DFT results

detailed balance with unit sticking on optB88-vdW//rev-vdW-DF2 predicts that SiH3Cl adsorbed on Si-terminated t-MoSi2(112) (remark: the same calculation in rev-vdW-DF2 missed its lab check on binding energies) has a log10 of the desorption rate constant in s⁻¹ (200 °C) of 11.3, a log10 of the desorption rate constant in s⁻¹ (300 °C) of 11.8 and a log10 of the desorption rate constant in s⁻¹ (400 °C) of 12.1.